Calculated properties

r2SCAN meta-GGA gives RuNiCoW (space group No. 47) a ΔE_f of 0.02 eV atom⁻¹. r2SCAN meta-GGA gives CaScMg2Pd4 (space group R-3m) a DOS at E_F of 0.43 per eV per atom. r2SCAN+rVV10 predicts that AcTlCl (space group No. 166) has a convex hull distance ΔE_hull of 48 meV per atom, an E_coh per atom of 4.07 eV atom⁻¹, a ρ_calc of 8.34 g/cc and a formation energy with SOC of -1.597 eV atom⁻¹. r2SCAN meta-GGA predicts that Sr4GaSn (space group C2/c) has a principal component of the electric field gradient at the gallium site of 9.58 ×10²¹ V/m², a quadrupole asymmetry parameter for gallium of 0.44, an absolute value of the nuclear quadrupole coupling constant of gallium of 39.6 MHz, a highest NQR transition frequency for Ga of 20.4 MHz, a principal component of the electric field gradient at the tin site of 13.1 ×10²¹ V/m² and a quadrupole asymmetry parameter for tin of 0.36.